Calculated properties

Calculations on Ba2HoPaSb4 (P2/m) with r2SCAN+rVV10 yield an electron effective mass m<sub>e</sub>* at 3° to [101] of 0.29 m0, an electron effective mass along the b axis of 0.31 m0 and an electron effective mass m<sub>e</sub>* at 6° to [10−1] of 1.3 m0. Calculations on LiZr<sub>2</sub>Te<sub>4</sub> (C2/m) with r2SCAN+rVV10 yield a density of states at the Fermi level with spin-orbit coupling of 0.38 per eV per atom. With DFT (r2SCAN), we obtain for RbBaBiO<sub>4</sub> (I4mm) a modulus of the barium nuclear quadrupole coupling e²Qq/h of 27.3 MHz, a maximum barium nuclear quadrupole resonance (NQR) frequency of 13.6 MHz, a bismuth electric field gradient (V<sub>zz</sub>) of -45.9 ×10²¹ V/m², an EFG asymmetry parameter η at the Bi site of 0.00, a modulus of the bismuth nuclear quadrupole coupling e²Qq/h of 468 MHz and a maximum bismuth nuclear quadrupole resonance (NQR) frequency of 78.0 MHz. With r2SCAN+rVV10, we obtain for BiMgInCl<sub>6</sub> (P-31c) an E<sub>f</sub> of -1.49 eV atom⁻¹. With DFT (r2SCAN), we obtain for TaRu<sub>3</sub>Ga<sub>2</sub> (P4/mmm) a modulus of the gallium nuclear quadrupole coupling e²Qq/h of 3.63 MHz and a maximum gallium nuclear quadrupole resonance (NQR) frequency of 1.81 MHz. With hybrid DFT (HSE06), we obtain for LaBi<sub>3</sub>Te<sub>6</sub> (P2<sub>1</sub>/m) a computed band gap of 1.13 eV. With DFT (r2SCAN), we obtain for Ba<sub>2</sub>Pt<sub>3</sub>AuSi<sub>4</sub> (P-4m2) a number of 3p electrons per silicon atom in filled states of 3.0 and a DOS-weighted average of E − E<sub>F</sub> over occupied Si 3p states of -3.38 eV. Calculations on CaTi<sub>2</sub>Pd<sub>9</sub> (P4/mmm) with DFT (r2SCAN) yield a shear elastic modulus of 65.4 GPa, a modulus of elasticity of 172 GPa, a Poisson's ratio (μ) of 0.31, a calculated density of 9.76 g cm⁻³, a B of 155 GPa and an A<sub>U</sub> of 0.61. Calculations on MgIr<sub>3</sub>P<sub>2</sub> (C2/m) with DFT (r2SCAN) yield a Fermi-level DOS projected onto Ir 5d orbitals (per eV per Ir atom) of 0.29 and a Fermi-level DOS projected onto P 3p orbitals (per eV per P atom) of 0.16. Calculations on La<sub>4</sub>FeAu (C2/c) with DFT (r2SCAN) yield a number of 5d electrons per lanthanum atom in filled states of 2.3, a DOS-weighted average of E − E<sub>F</sub> over occupied La 5d states of -1.38 eV, a number of 4f electrons per lanthanum atom in filled states of 0.2, a DOS-weighted average of E − E<sub>F</sub> over occupied La 4f states of -1.14 eV, a number of 3d electrons per iron atom in filled states of 6.7 and a DOS-weighted average of E − E<sub>F</sub> over occupied Fe 3d states of -2.16 eV. Calculations on Na<sub>3</sub>SiO<sub>3</sub>(OH)·H<sub>2</sub>O (P2<sub>1</sub>/c) with DFT (r2SCAN) yield a bulk modulus B of 53 GPa. Calculations on ZrNbMo<sub>14</sub> (Cmmm) with DFT (r2SCAN) yield a number of 4d electrons per zirconium atom in filled states of 3.1, a DOS-weighted average of E − E<sub>F</sub> over occupied Zr 4d states of -2.28 eV, a number of 4d electrons per niobium atom in filled states of 4.1, a DOS-weighted average of E − E<sub>F</sub> over occupied Nb 4d states of -2.43 eV, a number of 4d electrons per molybdenum atom in filled states of 5.2 and a DOS-weighted average of E − E<sub>F</sub> over occupied Mo 4d states of -2.71 eV. With DFT (r2SCAN), we obtain for Ti11Rh4Zn9 (Cmmm) an avg. Bader vol. (Ti) of 11.5 Å³, an avg. Bader vol. (Rh) of 20.5 Å³ and an avg. Bader vol. (Zn) of 18.1 Å³. With r2SCAN+rVV10, we obtain for SrMgSb<sub>2</sub> (Pnma) a bulk modulus B of 38 GPa. With DFT (r2SCAN), we obtain for Ca<sub>4</sub>IrSn<sub>8</sub> (Pmm2) a g(E<sub>F</sub>) of 0.51 per eV per atom. With r2SCAN+rVV10 shifted to the HSE06 gap, we obtain for beta-GeSe<sub>2</sub> (P2<sub>1</sub>/c) a computed absorption onset energy minus bandgap of 0.24 eV, a direct-transition absorption onset at α = 10 × 10⁴ cm⁻¹ of 3.05 eV, an α at 589 nm (direct transitions only) of 0.00 per μm and a photovoltaic efficiency limit of a 0.5 μm film from direct optical transitions of 9.4 %. With r2SCAN shifted to the HSE06 gap, we obtain for Li<sub>4</sub>BaB<sub>2</sub>N<sub>4</sub> (P-1) a n at 589 nm along the indicatrix axis 43° from the crystallographic c axis of 1.96, an index of refraction at 47° to the b-axis for a wavelength of 589 nm of 2.08 and an index of refraction at 43° to the b-axis for a wavelength of 589 nm of 2.09. With DFT (r2SCAN), we obtain for Ti<sub>2</sub>Ni<sub>2</sub>SnSb (I-42d) a modulus of the antimony nuclear quadrupole coupling e²Qq/h of 12.7 MHz and a maximum antimony nuclear quadrupole resonance (NQR) frequency of 3.82 MHz. With DFT (r2SCAN), we obtain for MgHf<sub>2</sub>ZrIr<sub>4</sub> (R-3m) a computed band gap of 0.00 eV. Calculations on CaMg<sub>2</sub>AgIn<sub>4</sub> (R-3m) with DFT (r2SCAN) yield an E<sub>f</sub> of -0.19 eV atom⁻¹. With r2SCAN+rVV10, we obtain for C<sub>6</sub>H<sub>6</sub>BrN<sub>5</sub> (P2<sub>1</sub>) a number of 2p electrons per carbon atom in filled states of 2.6, an occupied C 2p band centre relative to the VBM of -5.33 eV, a number of 1s electrons per hydrogen atom in filled states of 0.6, an occupied H 1s band centre relative to the VBM of -6.61 eV, a number of 2p electrons per nitrogen atom in filled states of 3.2 and an occupied N 2p band centre relative to the VBM of -4.98 eV. With DFT (r2SCAN), we obtain for YMgGaS<sub>4</sub> (Imma) a bulk modulus B of 77 GPa. With hybrid DFT (HSE06), we obtain for NaCa<sub>2</sub>CrCl<sub>8</sub> (P2/m) a computed minimum vertical gap between the valence and conduction bands of 3.78 eV. With DFT (r2SCAN), we obtain for RbCoNbS<sub>3</sub> (P2<sub>1</sub>/m) a rubidium electric field gradient (V<sub>zz</sub>) of -5.68 ×10²¹ V/m², an EFG asymmetry parameter η at the Rb site of 0.53, a modulus of the rubidium nuclear quadrupole coupling e²Qq/h of 18.3 MHz, a maximum rubidium nuclear quadrupole resonance (NQR) frequency of 9.59 MHz, a cobalt electric field gradient (V<sub>zz</sub>) of 3.74 ×10²¹ V/m² and an EFG asymmetry parameter η at the Co site of 0.69. With DFT (r2SCAN), we obtain for Y<sub>3</sub>Mg<sub>3</sub>PtCuZn (P-6) a computed band gap of 0.00 eV. With hybrid DFT (HSE06), we obtain for Am2VO4 (I4/mmm) a computed band gap of 0.69 eV. With hybrid DFT (HSE06), we obtain for Na<sub>3</sub>(CO<sub>3</sub>)F (R-3c) a computed band gap of 6.35 eV. Calculations on La<sub>3</sub>Te<sub>2</sub>S (P-3m1) with r2SCAN+rVV10 yield a bare plasma frequency ω<sub>pl</sub> of 3.67 eV, an rms Fermi velocity ⟨v_F²⟩^(1/2) of 4.91 ×10⁵ m/s, a bulk resistivity × electron mean free path of 19.0 ×10⁻¹⁶ Ω m², an ω<sub>p</sub>,min of 3.51 eV, an ω<sub>p</sub>,max of 3.96 eV and a resistivity–mean free path product along the best axis of 16.3 ×10⁻¹⁶ Ω m². Calculations on Mn<sub>4</sub>InSnC<sub>2</sub> (P-6m2) with DFT (r2SCAN) yield a bare plasma frequency ω<sub>pl</sub> of 3.20 eV, an rms Fermi velocity ⟨v_F²⟩^(1/2) of 3.78 ×10⁵ m/s, a bulk resistivity × electron mean free path of 21.5 ×10⁻¹⁶ Ω m², an ω<sub>p</sub>,min of 1.26 eV, an ω<sub>p</sub>,max of 3.81 eV and a resistivity–mean free path product along the best axis of 15.6 ×10⁻¹⁶ Ω m². With DFT (r2SCAN), we obtain for MoO3 (P-1) an elastic stiffness constant C<sub>24</sub> of 11.4 GPa, an elastic stiffness constant C<sub>25</sub> of 16.0 GPa, an elastic stiffness constant C<sub>26</sub> of 13.9 GPa, an elastic stiffness constant C<sub>34</sub> of 6.5 GPa, an elastic stiffness constant C<sub>35</sub> of 9.3 GPa and an elastic stiffness constant C<sub>36</sub> of 20.1 GPa. Calculations on Sc<sub>3</sub>RuPd<sub>2</sub>Ge<sub>3</sub> (Amm2) with DFT (r2SCAN) yield an unscreened Drude plasma energy of 3.58 eV, a minimum principal-axis bare plasma energy ħω_p,min of 1.83 eV, a lowest plasmon energy of 16.56 eV, a solar-weighted absorptance of an optically thick sample of 47 %, a daylight transmittance of a 10 nm film of 27 % and a hyperbolic bandwidth of 0.00 eV. Calculations on TlFeI<sub>3</sub> (Pnma) with r2SCAN+U+rVV10 yield an electron band mass of 3.90 m0.